manganese titanium oxide (MnTi2O6) [C2/m], (20-3) face, on: cation, u: Mn 0 | r2SCAN+U with 0 eV on Mn | adsorption energy of H2O on a metal or metalloid ion: -1.08 eV | adsorption energy of NH3 on a metal or metalloid ion: -1.57 eV | adsorption energy of H2O on a metal or metalloid ion less that of NH3: 0.49 eV
SrRh2O4 [Pnma], (100) surface, on: cation | r2SCAN (remark: with the H2O split) | adsorption energy of H2O on a metal or metalloid ion: -2.22 eV | adsorption energy of H2O on a metal or metalloid ion less that of NH3: -0.62 eV
monoclinic tungstic oxide [P2_1/c], (001) face, on: cation | r2SCAN+U | adsorption energy of H2O on a metal or metalloid ion: -1.00 eV | adsorption energy of NH3 on a metal or metalloid ion: -1.29 eV | adsorption energy of H2O on a metal or metalloid ion less that of NH3: 0.30 eV
low-temperature LiGaSi2O6 clinopyroxene, (110) face, on: cation | r2SCAN (remark: with the H2O split) | adsorption energy of H2O on a metal or metalloid ion: -1.54 eV | adsorption energy of H2O on a metal or metalloid ion less that of NH3: -0.22 eV
copper iron molybdenum oxide (CuFeMo2O8) [C2/c], (11-4) face, on: cation | r2SCAN+U | adsorption energy of H2O on a metal or metalloid ion: -1.03 eV | adsorption energy of NH3 on a metal or metalloid ion: -1.31 eV | adsorption energy of H2O on a metal or metalloid ion less that of NH3: 0.28 eV
Sr2LaCuNi2Mo2O12 [P21], (001) surface, on: cation | r2SCAN+U (remark: with the H2O split) | adsorption energy of H2O on a metal or metalloid ion: -1.75 eV | adsorption energy of CO on a metal or metalloid ion less that of H2O: 0.31 eV
α-copper(I) gallium oxide, (01-12) face, on: cation | r2SCAN | adsorption energy of H2O on a metal or metalloid ion: -0.69 eV | adsorption energy of NH3 on a metal or metalloid ion: -0.92 eV | adsorption energy of H2O on a metal or metalloid ion less that of NH3: 0.23 eV
CoGa3(BO3)4 [R-3], (01-18) face, on: cation | r2SCAN | adsorption energy of H2O on a metal or metalloid ion: -1.63 eV | adsorption energy of NH3 on a metal or metalloid ion: -2.20 eV | adsorption energy of H2O on a metal or metalloid ion less that of NH3: 0.58 eV